Computed values

[DFT-r2SCAN] Na2Mg2RuH8 in Pbam: calculated E_gap = 3.2 eV
[r2SCAN+rVV10] AlSbSe4 in C2/m, at 300 K (remark: metallic, and in good metals electrons carry most of the heat; the lattice part leaves out scattering by electrons, so may be too high): κL ∥ a (within one 100 nm grain) = 0.70 W/(m·K), lattice contribution to the thermal conductivity along b within one grain of size 100 nm = 6.6 W/(m·K), lattice thermal conductivity along the c axis within a single 100 nm grain = 5.2 W/(m·K)
[DFT-r2SCAN] AlCr4Se8 in F-43m, at 300 K (remark: metallic, and in good metals electrons carry most of the heat; the lattice part leaves out scattering by electrons, so may be too high): lattice thermal conductivity κL = 6.3 W/(m·K), lattice thermal conductivity without isotope scattering = 6.4 W/(m·K), lattice thermal conductivity of a polycrystal with 100 nm grains = 3.3 W/(m·K), phononic thermal diffusivity = 3.5 mm²/s, isochoric heat capacity per unit volume = 1.78 MJ/(m³ K), specific-heat-weighted anharmonic phonon linewidth in percent of frequency = 0.71
[DFT-r2SCAN] Fe4CoB2P in I4/mcm (remark: has imaginary modes): lowest phonon frequency ω_min (imaginary shown as negative) = -47 cm^-1, max. phonon frequency = 643 cm^-1
[r2SCAN+rVV10] lithium aluminum telluride (LiAlTe2) in I-42d: first moment of the normalized lithium partial phonon density of states = 304 cm^-1, first moment of the normalized aluminum partial phonon density of states = 285 cm^-1, first moment of the normalized tellurium partial phonon density of states = 96 cm^-1
[DFT-r2SCAN] Li3SrMnN3 in R-3, at 600 K: size of cubic forces relative to harmonic forces in per cent for classical thermal motion = 25, percentage of the inverse lifetime of heat-carrying phonons due to four-phonon collisions = 9, coherences' conductivity κC as a percentage of total lattice thermal conductivity = 19
[r2SCAN+U and HSE06] Be3Mn4Si3O12S in P-43n (remark: signs depend on the cell's orientation): piezoelectric coefficient d14 = 3.1 pC/N
[DFT-r2SCAN] rock-salt thorium monocarbide: ħω_max = 62 meV
[r2SCAN + SOC] HgCdS2 in P3m1, holes (remark: The undoped crystal's own electrons and holes change the coefficient by 10 μV/K or more up to 10¹⁸ per cm³ at 600 K and up to 10¹⁹ at 900 K, and the second set's often at heavier doping and lower temperature too. Those values, of which some even have their sign reversed, hang on the gap, and on giving electrons and holes the same relaxation time. r2SCAN usually makes a gap too narrow. HSE06 gives these bands a gap of 1.17 eV): 300 K Seebeck coefficient when doped to 1e+18 carriers per cubic centimeter = 551 μV K⁻¹, 300 K Seebeck coefficient when doped to 1e+19 carriers per cubic centimeter = 355 μV K⁻¹, 300 K Seebeck coefficient when doped to 1e+20 carriers per cubic centimeter = 172 μV K⁻¹, 300 K Seebeck coefficient when doped to 1e+21 carriers per cubic centimeter = 60 μV K⁻¹
[HSE06 + SOC] Cu2CdSiTeS3 in Cm: electrical conductivity per relaxation time σ/τ of the undoped material at 900 K = 0.00019 ×10¹⁸ per Ω m s
[r2SCAN+rVV10] CaAl2Se4 in Cccm, at 300 K: κL ∥ a (within one 100 nm grain) = 3.0 W/(m·K), lattice contribution to the thermal conductivity along b within one grain of size 100 nm = 1.2 W/(m·K), lattice thermal conductivity along the c axis within a single 100 nm grain = 1.2 W/(m·K)
[DFT-HSE06] KZn(CO3)F in P-6c2: optical dielectric constant = 2.39, optical refractive index = 1.55, linear birefringence = 0.122, reflectance in the transparent region below the gap = 0.046, electronic polarizability αe = 6.87 Å³ per formula unit
[HSE06 + SOC] Ti2Ru3As2 in R3m, mobile holes (h⁺): 600 K Seebeck coefficient when doped to 1e+18 carriers per cubic centimeter = 567 μV K⁻¹, 600 K Seebeck coefficient when doped to 1e+19 carriers per cubic centimeter = 373 μV K⁻¹, 600 K Seebeck coefficient when doped to 1e+20 carriers per cubic centimeter = 199 μV K⁻¹, 600 K Seebeck coefficient when doped to 1e+21 carriers per cubic centimeter = 72 μV K⁻¹
[r2SCAN+rVV10] CaAl2Si2-type BaMg2As2 in P-3m1, at 300 K: size of cubic forces relative to harmonic forces in per cent for classical thermal motion = 18, percentage of the inverse lifetime of heat-carrying phonons due to four-phonon collisions = 7, coherences' conductivity κC as a percentage of total lattice thermal conductivity = 1
[DFT-r2SCAN] tolovkite (IrSbS) in P213: stiffness coefficient c11 = 316 GPa, stiffness coefficient c12 = 69.4 GPa, stiffness coefficient c44 = 82.4 GPa
[r2SCAN+U] Y3VO6 in Cmc21, at 600 K: κL ∥ a (within one 100 nm grain) = 2.0 W/(m·K), lattice contribution to the thermal conductivity along b within one grain of size 100 nm = 1.9 W/(m·K), lattice thermal conductivity along the c axis within a single 100 nm grain = 2.6 W/(m·K)